Computed values

Within DFT (PBEsol), TlAlCO in P63mc is found to have a density of 8.077 g/cm³, a mean distance to the nearest neighbour of 2.000 Å, a lattice constant a of 3.375 Å, a lattice constant c of 10.81 Å and a mean distance from the Tl site to its 6 nearest neighbours of 2.437 Å.
TaTiMo<sub>2</sub> in Cmm2, orthorhombic was studied in DFT (PBEsol) (remark: without LO-TO splitting), where its top optical phonon equals 235 cm-1.
SiWO5 in I4mm (at 3 GPa) was studied in HSEsol, where its computed smallest direct gap equals 3.059 eV.
PbBi<sub>6</sub>Se<sub>10</sub> in R-3m, rhombohedral was studied in PBE+D3(BJ), where its computed smallest direct gap equals 0.202 eV.
Li<sub>2</sub>BrCl in Imma, orthorhombic was studied in PET-MAD-S 1.6+D3(BJ) (machine-learned potential), where its volume equals 18.1 Å³/atom.
YHF in F-43m, cubic (at 12 GPa) was studied in DFT-LDA (remark: doubtful; without LO-TO splitting), where its top optical phonon equals 1102 cm-1.
A sheet of Li3InGa2S6 was studied in DFT (PBEsol), where its mean in-plane Young's modulus of the sheet equals 36.92 N/m.
RuFe2Ni in P4/mmm (at 5 GPa) was studied in MACE-MPA-0 (machine-learned potential), where its volume equals 12.0 Å³/atom.
Within rev-vdW-DF2, GeSn<sub>2</sub>S<sub>2</sub>Se<sub>4</sub> in P3m1, trigonal is found to have a density of 5.286 g/cm³, a mean distance to the nearest neighbour of 2.645 Å, a lattice constant a of 3.727 Å, a lattice constant c of 18.02 Å and a mean distance from the Ge site to its 6 nearest neighbours of 2.619 Å.
Mn<sub>6</sub>RuPtN<sub>2</sub> in P4/mmm, tetragonal was studied in DFT (PBE) (remark: doubtful), where its density of states within about 0.2 eV of the Fermi level equals 0.724 states/eV per atom, its spin polarisation near the Fermi level equals 20.43 % and its largest spin moment on one atom equals 3.131 μB.
Cu<sub>2</sub>SbBr in P3m1, trigonal (at 0.5 GPa) was studied in PBE+D3(BJ), where its lattice constant a equals 3.988 Å, its lattice constant c equals 20.03 Å, its density equals 5.936 g/cm³, its mean distance to the nearest neighbour equals 2.454 Å, its shortest distance from Cu to its first shell of neighbours equals 2.376 Å and its longest distance from Cu to its first shell of neighbours equals 2.989 Å.
AlPO4 in I-4 (-1.2% uniaxial strain along [110]) was studied in revPBE, where its mean electron mass equals 0.57 m_e.
Within r2SCAN meta-GGA, a 2D sheet of Ga<sub>2</sub>SeTe<sub>2</sub> (on the lattice of Sb2SeTe2) (remark: doubtful) is found to have a work function of 6.06 eV.
Within DFT (PBE), InGa2AlAs4 in Pm is found to have a mean distance from the As site to its 4 nearest neighbours of 2.537 Å.
Within revTPSS, LiMn3Fe2O8 in R3m is found to have a net moment of 0.86 μB/atom.
Cs2AgYCl6 in Fm-3m (-2% biaxial strain in the (001) plane) was studied in SevenNet-l3i5 (machine-learned potential), where its energy relative to the unstrained cell equals 2.713 meV/atom and its mean in-plane stress, positive in tension equals -0.737 GPa.